{"formula": "trigonal Be₂MgP₂(112̄0)", "sg": "P3̄m1, No. 164", "case": "thickness t = 9.1 Å", "xc": "r2SCAN meta-GGA", "EA [eV]": 3.8}
{"formula": "rhombohedral InZnRhSr", "sg": "R3m, No. 160", "case": "neutral In antisite on the Zn site (InZn), 32 atoms/cell", "xc": "r2SCAN meta-GGA", "average nearest-neighbor outward relaxation at the defect site [angstrom]": 0.045, "greatest distance moved by any host atom [angstrom]": 0.158}
{"formula": "Mn3Al9Ga", "sg": "Cc", "case": "far pair", "xc": "GGA-PBEsol", "near-Fermi-level density of states (DOS, window half-width ≈ 0.4 eV) [states/eV per atom]": 0.522, "degree of spin polarisation around E_F [%]": 8.53, "net spin magnetic moment per cell [Bohr magnetons]": 3.926, "largest single-site spin moment (m_max) [Bohr magnetons]": 0.921, "pair interaction energy (negative = attractive) [eV]": 0.008}
{"formula": "tetragonal InAg₂BS₄", "sg": "I4̄, No. 82", "xc": "HISS", "calculated energy gap [eV]": 2.7}
{"formula": "trigonal ordered PtS₁.₆Se₀.₄", "sg": "P3̄m1, No. 164", "case": "Sb on the Se site (SbSe), 1 out of 6", "xc": "rev-vdW-DF2", "remark": "doubtful: it includes the strain energy of another functional's geometry", "substitutional energy [eV]": 0.8}
{"formula": "orthorhombic GaAg₆Au₅(001)", "sg": "Immm, No. 71", "case": "thickness t = 11.9 Å", "xc": "r2SCAN meta-GGA", "calculated energy gap [eV]": 0.0}
{"formula": "monoclinic Pd₂PtCo₃", "sg": "C2/m, No. 12", "xc": "r2SCAN meta-GGA", "atomic volume [Å³ per atom]": 13}
{"formula": "Nb2W2Mo3C7", "sg": "P3m1", "case": "P substituting for C (site 1 of 7), 14.3% P", "xc": "r2SCAN meta-GGA", "a [angstrom]": 2.983, "c lattice constant [angstrom]": 20.43, "average distance from the impurity site to the 6 nearest atoms [angstrom]": 2.425, "change in average atomic volume [%]": 5.173}